At the HSE level, Al₂AsSCl (Pmm2, #25) shows a calculated band gap of 1.6 eV. At the r²SCAN level, Ca10O(PO4)6 (P-6) shows a calculated band gap of 3.5 eV. According to HSEsol, Cu₁₂Hg₅InSn₅BTe₂₄ (P1, #1) has a calculated band gap of 0.4 eV. At the HSE level, Ge7Se12Cl4 (P-4) shows a calculated band gap of 2.7 eV.